First-principles data

β-quartz silica; rigid-ion Morse (force field); ΔE (vs. P41212 phase): -46.20 meV/atom
hexagonal ScV2B6 (P6_3/mmc, #194); PBEsol+DMFT; highest long-lived on-site d-electron moment in the paramagnetic (PM) phase: 0.192 μ_B; largest equal-time local magnetic moment of any d shell: 1.782 μ_B; QP mass enhancement: 1.179
trigonal NbMo2Se2Te4 (P3m1, #156); DFT-LDA; average DOS within approximately ±0.2 eV of the Fermi level: 0.438 states/eV per atom
trigonal NbZrInC (P-3m1, #164); SevenNet-l3i5 (machine-learned potential); E_form: -0.58 eV atom⁻¹